DFT results

Formula; Space group; Case; Theory; Remark; Result
amorphous In-Ga-Zn oxide (In:Ga:Zn = 1:3:2); -; "Ga atom (bonded to 4 O; 3.45 Å from the defect) at an O vacancy holding one H (charge +1; as H on metal; the missing O was bonded to 3 Ga; nearest metals Ga at 1.7 Å, Ga at 2.0 Å, Ga at 2.2 Å, Ga at 3.5 Å and Ga at 3.5 Å)"; DFT (r2SCAN); "not checked against measurements; a learned potential made the glass; without the cell's charged background, about 0.2 eV higher per unit of positive charge; with the core hole its sign may differ"; "initial-state Ga 1s binding-energy shift (relative to its element's mean in the defect-free film) 0.21 eV; initial-state Ga 1s binding-energy shift (relative to the same atom without the defect) 0.09 eV"
the reaction Ir(CO)* → Ir* + CO* on Si-terminated IrSi(011) (axes b < a < c); -; -; harmonic transition-state theory on rev-vdW-DF2; this method missed its lab check on barriers; "log10 of the forward rate constant in s⁻¹ (200 °C) -3.3; log10 of the forward rate constant in s⁻¹ (300 °C) -0.5; log10 of the forward rate constant in s⁻¹ (400 °C) 1.4; log10 of the backward rate constant in s⁻¹ (300 °C, per site at unit coverages) 8.6"
a-InGaZnO (In:Ga:Zn = 5:1:3); -; "O atom (bonded to 2 In and 2 Zn; 3.30 Å from the defect) at an O vacancy holding one H (charge +1; as H on metal; the missing O was bonded to 2 In, 1 Ga and 1 Zn; nearest metals Ga at 2.0 Å, In at 2.3 Å, In at 2.5 Å, Zn at 2.5 Å and In at 3.4 Å)"; DFT (r2SCAN); "not checked against measurements; a learned potential made the glass; without the cell's charged background, about 0.2 eV higher per unit of positive charge; with the core hole its sign may differ"; "initial-state O 1s binding-energy shift (relative to its element's mean in the defect-free film) -0.49 eV; initial-state O 1s binding-energy shift (relative to the same atom without the defect) -0.09 eV"
EtNH2 adsorbed on bare NiAl(110); -; undissociated, 1.08 molecules/nm²; r2SCAN+rVV10; -; "net Bader charge on the adsorbate -0.06 e; work function change on adsorption -1.25 eV"
the aqueous cleavage of the Si-Si bond of SiH2(SiH3)-SiH3 (a cluster model of silicon) by HO2⁻ (keeping its O-O bond); -; 3 further explicit waters, etchant at 1 mol/L, associative path; r2SCAN-D4/SMD//B3LYP-D4; "this method missed its lab check; rough, as its top isn't a saddle"; "Gibbs energy barrier at 25 °C (largest rise from the reactants or any minimum reached first) 71.9 kJ/mol; log10 of the Eyring rate per bond in s⁻¹ (25 °C, 1 mol/L of etchant) 0.2"
Re(0001) at a terrace loading of 3.8 Cl/nm²; -; etch step *ReCl4 + *Cl → ReCl5(g) (the Re is an adatom, and takes Cl from the terrace), 1.05 nm² supercell; r2SCAN+rVV10; -; Bader charge of the reacting Cl atom at the transition state -0.52 e
tellurantimony (antimony(III) telluride); -; carbon substitutional on tellurium, Wyckoff 6c, CN = 3 (Sb), d_avg = 3.00 Å; hybrid DFT (HSE06); "a further charge may be stable; this method missed its lab check"; "highest stable charge 0.00 e; lowest stable charge -2 e"
the reaction CH2CN* + O* → CHCN* + OH* on Co(0001); -; -; optB88-vdW//rev-vdW-DF2; not checked against measurements; reaction energy (each species adsorbed separately) 0.51 eV
Sn on In's site with added H near the interface of amorphous Al2O3 on amorphous In3GaZn2O8; -; 2.4 Å into the amorphous In3GaZn2O8 from interface 1; HISS; "one site in one model; shallow levels aren't counted"; stable charge across the gap of amorphous In3GaZn2O8 2 e
gas-phase ion-pair formation e⁻ + TaCl4(dmae) → TaCl3(dmae)⁺ + Cl⁻ + e⁻; -; dmae: 2-dimethylaminoethoxo; PBE0-D3(BJ)//ωB97X-D3(BJ); not checked against measurements; thermochemical threshold energy at 0 K 6.41 eV
single Mo atom adsorbed on Ir(110); -; -; RPBE; the same calculation in r2SCAN+rVV10 missed its lab check on metal adatoms; adsorption energy from the free atom (negative if bound) -5.491 eV
monoclinic hafnia; -; defect pair of a carbon substitutional on oxygen and a tungsten substitutional on hafnium, charge -2, at a 4-fold site of O, C1 symmetry, atom: the defect's C, with 1 W and 3 Hf as neighbours; DFT (r2SCAN); -; "on-site force constant (stiffest axis, with all other atoms held) 29.5 eV/Å²; on-site force constant (middle axis, with all other atoms held) 17.8 eV/Å²; on-site force constant (softest axis, with all other atoms held) 14.7 eV/Å²"
zinc-blende AlP; F-43m; Na on Al's site; DD-RSH-CAM; "a charge may not be stable; a further charge may be stable"; highest stable charge 2 e
a-InGaZnO (In:Ga:Zn = 3:1:2); -; "O atom (neighbours Ga at 1.88 Å (which has 3 O), Zn at 1.96 Å (4 O), In at 2.24 Å (5 O), Zn at 2.31 Å (4 O); 2.24 Å from the defect) at an O vacancy (charge 0; the missing O was bonded to 2 In, 1 Ga and 1 Zn; nearest metals Ga at 1.5 Å, In at 1.9 Å, Zn at 2.0 Å, In at 2.6 Å and Ga at 3.0 Å)"; r2SCAN with a full core hole; "such values missed their lab check; a learned potential made the glass"; "shift of the onset of the O K-edge absorption (relative to the same atom without the defect) -0.15 eV; shift of the centroid of the O K-edge absorption (relative to the same atom without the defect) -0.43 eV"
FSG (SiOF) with 7 at.% F (modeled as Si36F8O68); -; reaction Si-O + HCl → Si-Cl + H-O of one molecule with one Si-O bond, at one 1.62 Å bond picked for a low product, with the attacked Si bonded to 1 F and 3 O, and the leaving O to 2 Si at an angle of 135° to the bond; PBE0-D3(BJ) on r2SCAN+rVV10 geometries; "not checked against measurements; the glass is a bond-switching model"; energy of the molecule beside the bond before it reacts (relative to the free gas and the empty glass) -0.37 eV
adsorbate-free Si(001)-(2×1); -; reaction As2(g) → As2* (adsorption of a growth species), 2.36 nm² supercell; r2SCAN+rVV10; not checked against measurements; adsorption energy (negative if bound) -4.20 eV
ZrO2 in the tetragonal P42/nmc phase with 3.12% calcium and 6.25% niobium substitution on the cation sublattice; -; fully relaxed, single Zr29Nb2CaO64 SQS; DFT (PBEsol); not checked against measurements; "shortest edge of the pseudocubic cell 5.076 Å; middle edge of the pseudocubic cell 5.076 Å; longest edge of the pseudocubic cell 5.172 Å"
reaction Al(CH3)(Cp)* → Al(CH3)* + (Cp)* on Al-terminated γ-TiAl(110); -; -; rev-vdW-DF2; this method missed its lab check; activation barrier from the adsorbed reactant 0.30 eV
hafnon (hafnium silicate); -; defect pair of silicon on the hafnium site and an interstitial hydrogen atom, charge +1, C1 symmetry, local vibrational mode: the 3rd highest of 3, a bend or wag of H across its bond to O, in a phonon gap; RPBE at r2SCAN's lattice; its lab check passed, but had no case like this; harmonic wavenumber 767 cm-1
non-polar orthorhombic (Pbcn) HfO2 with Si on 6.25% of the cation sites; -; clamped to the polar phase's (001) plane at +3% biaxial strain, in its own lowest orientation, one quasi-random Hf30Si2O64 cell; r2SCAN+rVV10; not checked against measurements; "shortest edge of the pseudocubic cell 4.929 Å; middle edge of the pseudocubic cell 5.137 Å; longest edge of the pseudocubic cell 5.428 Å"
reaction HfCl(NH2)2(g) + e⁻ → Hf(NH2)2⁺(g) + Cl⁻(g) + e⁻; -; -; PBE0-D3(BJ)//ωB97X-D3(BJ); not checked against measurements; thermochemical threshold energy at 0 K 7.91 eV
P-doped wurtzite Al0.75Sc0.25N (8.33% anion substitution); -; σ = 0, monodomain, single SQS configuration, Al36Sc12P4N44; DFT (PBEsol); not checked against measurements; "piezoelectric constant e33 2.36 C/m²; piezoelectric constant e31 -0.65 C/m²; piezoelectric constant e15 -0.23 C/m²; piezoelectric constant e31,f of a clamped film -1.81 C/m²"
wurtzite Al0.67Sc0.33N with 8.33% Lu on the cation sublattice; -; σ = 0, monodomain, single SQS configuration, Al28Sc16Lu4N48; DFT (PBEsol); the same calculation in r2SCAN+rVV10 missed its lab check; "piezoelectric constant d33 41.1 pm/V; piezoelectric constant d31 -14.8 pm/V; piezoelectric constant d15 -2.5 pm/V; piezoelectric constant d33,f of a clamped film (along c) 17.25 pm/V"
gas-phase dissociative ionization e⁻ + Ga(OiPr)2 → Ga(OiPr) + OiPr⁺ (rearranged) + 2 e⁻; -; -; B2GP-PLYP-D3(BJ)//ωB97X-D3(BJ); not checked against measurements; thermochemical threshold energy at 0 K 7.27 eV
gaseous Rh(hfac)(CO)2; -; hfac: hexafluoroacetylacetonate; ωB97M-V//PBE0-D3(BJ); -; ground-state spin multiplicity 1
gas-phase dissociative electron attachment e⁻ + SnEtCl2 → SnCl2⁻ + C2H5; -; -; ωB97M-V//ωB97X-D3(BJ); not checked against measurements; thermochemical threshold energy at 0 K -0.73 eV
homogeneous gas reaction Zn(CH3)2 + OH → Zn(CH2)(CH3) + H2O (abstraction route); -; -; PBE0-D3(BJ)//ωB97X-D3(BJ); the same calculation in ωB97M-V missed its lab check on activation energies; activation enthalpy at 298 K (from separated reactants, doublet path) -26.9 kJ/mol
α-cristobalite SiO2(101) slab bearing 4.9 single silanols (≡Si-OH) per square nanometer of surface; -; "band of the bend of NH bonded to Hf and N (mixed with the twist of NH2 bonded to Hf and N; the higher in wavenumber of 2 such; one mode per cell) at the reacting site after the step O-HfCl3* + N2H4 → O-HfCl2(NHNH2)* + HCl (earlier: HfCl4 binds at O-H and loses Cl as HCl), 1.6 nm² surface cell"; r2SCAN+rVV10; "not checked against measurements; the product may have lower forms"; infrared intensity (per cell, field normal to the surface) 4.6 km/mol
amorphous form of InGaZnO4; -; "O atom (bonded to 2 In, 1 Ga and 1 Zn; 3.24 Å from the defect) at interstitial H (charge -1; as a hydroxyl; nearest metals Zn at 2.4 Å, Zn at 2.5 Å, In at 2.6 Å, Zn at 3.0 Å and Ga at 3.4 Å)"; HSE06 on r2SCAN geometries; "such values missed their lab check; a learned potential made the glass; metals trap two of the electrons, and in HSE06 such forms are almost never as stable as charge +1; the sign means little, as η is near 1"; quadrupole coupling C_Q of ¹⁷O 2.57 MHz
unsupported 3-cation-layer ZrO2 (-111) slab cleaved from the monoclinic P21/c phase; -; 2 F in place of one O, substitution density 4 per 44 Å² on each surface; one-shot HSE06 on r2SCAN+rVV10 orbitals and geometries; "this method missed its lab check; the k-mesh can miss a band edge"; ionisation energy (from the bulk band edge, mean of both faces) 10.41 eV
tetragonal (P42/nmc) Hf0.5Zr0.5O2 with Sr on 9.38% of the cation sites and compensating vacancies on 4.69% of the O sites; -; stress-free, one quasi-random Zr15Hf14Sr3O61 cell; DFT (r2SCAN); "not checked against measurements; the tetragonal cell is distorted, and is tetragonal only on average; the cell is held, and may deform if free; nearer to cubic than to tetragonal"; mean optical permittivity 4.73
ring-opening reaction of cyclo[CCCCHCHCH]* to adsorbed CCHCHCHCC over Rh(211); -; -; harmonic transition-state theory on rev-vdW-DF2; "this method missed its lab check on barriers; the barrier may be too low, as DFT didn't follow the whole path"; "log10 of the forward rate constant in s⁻¹ (200 °C) 7.7; log10 of the forward rate constant in s⁻¹ (300 °C) 8.6; log10 of the forward rate constant in s⁻¹ (400 °C) 9.2; log10 of the backward rate constant in s⁻¹ (300 °C) 3.2"